rev-vdW-DF2//r2SCAN+rVV10 predicts that MoO2Cl2 adsorbed on a full inhibitor layer of methanethiol (bound by MeSH → CH3S* + ½ H2; 6.2 per nm²) on clean (100)-oriented TiN surface (lateral cell area: 1.78 nm²) (remark: not checked against measurements; it binds more strongly between the inhibitors; its electronic state is in doubt) has a ΔE_ads for the molecularly adsorbed state (negative = stable) of -0.47 eV.